Within r2SCAN+SOC, the (10-10) surface of LuRhSn (P-62m) (6.5 Å film) is found to have an electron work function of 3.75 eV.
Within BEEF-vdW, the (11-20) surface of ScZrSnC (P-6m2) (8.3 Å film) is found to have an electron work function of 3.62 eV.
Within r²SCAN, a (101)-oriented film of Al3Fe2Mn (film thickness ~8 Å, {310}-oriented with respect to the parent cubic axes, Ga in place of the outermost Al) (remark: doubtful: the cell isn't fully relaxed) is found to have an electron work function of 4.11 eV.
Within r²SCAN, the (100) surface of InSn3Bi (P21/m) (7.7 Å film) is found to have an electron work function of 3.83 eV.
The (010) face of CoPd2 (Immm) (t_film = 9.2 Å) was studied in AM05, where its electron work function equals 4.66 eV.
The (110) face of Mn2S4V (C2/m) (t_film = 9.2 Å) was studied in HSE, where its electron work function equals 5.62 eV.
Within HSE, a (010)-oriented film of Hf3In2PdPt2Zn (film thickness ca. 13 Å, Miller–Bravais indices {10-10} in the underlying hexagonal lattice) is found to have an electron work function of 4.30 eV.
The (100) face of Al4Ni3Ti (I4/mmm) (t_film = 3.9 Å) was studied in r²SCAN, where its electron work function equals 4.28 eV.
The (100) face of AuNbRh (I4mm) (t_film = 8.4 Å) was studied in GGA-PBEsol, where its electron work function equals 4.49 eV.
The (100) face of Ag2InMg2 (P4/mbm) (t_film = 7.5 Å) was studied in r²SCAN, where its electron work function equals 3.85 eV.
The (001) face of GeNbTa (Pnma) (t_film = 8.4 Å) was studied in GGA-PBEsol, where its electron work function equals 4.39 eV.
Within r2SCAN+SOC, the (101) face of Hf5RhSb2 (I4/mcm) (t_film = 12.2 Å) is found to have an electron work function of 3.76 eV.
Within HISS+SOC, the (001) face of CrW (Imma) (t_film = 4.3 Å) is found to have an electron work function of 4.92 eV.
The (101) face of AgCoTi4 (P4/mmm) (t_film = 11.3 Å) was studied in r2SCAN+rVV10, where its electron work function equals 3.46 eV.
Within HSE, the (100) face of C4MoTi4 (I4/m) (t_film = 13.5 Å) is found to have an electron work function of 3.74 eV.
The (001) surface of Ag8Sn (I4/mmm) (6.1 Å film) was studied in GGA-PBEsol, where its electron work function equals 4.30 eV.
Within r²SCAN, the (101) face of CoRhTa4 (P4/mcc) (t_film = 3.9 Å) is found to have an electron work function of 4.06 eV.
A (110)-oriented film of Al2FeMn (≈8 Å thick, Al → V substitution at the outermost Al sites) was studied in GGA-PBEsol (remark: doubtful), where its electron work function equals 5.07 eV.
Within DFT-LDA, a (10-10)-oriented film of InMgNi2 (film thickness ~11 Å, plane indexed on the ordered lattice, Ga replacing the outermost In atoms) is found to have an electron work function of 4.63 eV.
The (110) face of Au2CuTe4 (C2/m) (t_film = 7.9 Å) was studied in HSE, where its electron work function equals 5.08 eV.
Within r²SCAN, the (001) face of La4ScY4 (I4/mmm) (t_film = 10.1 Å) is found to have an electron work function of 2.71 eV.
A (010)-oriented film of Ag3Pt (film thickness ~8 Å, {110}-oriented with respect to the parent cubic axes, Au in place of the outermost Ag) was studied in DFT-LDA, where its electron work function equals 5.38 eV.
The (0001) face of Co3Sn4 (R-3m) (t_film = 8.8 Å) was studied in optPBE-vdW, where its electron work function equals 4.21 eV.
The (110) face of AgSc2Zr2 (I4/mmm) (t_film = 9.0 Å) was studied in GGA-PBEsol, where its electron work function equals 3.52 eV.